Calculated properties

Crystal & Symmetry & Case & Method & Volume [Å³/atom] \\
\hline
AgIn & C2/m & - & DFT (PBEsol) & 20.2 \\
Si6Ge3CSn2 & Cm & -0.75% biaxial strain in the (001) plane & DFT (PBE) & 21.3 \\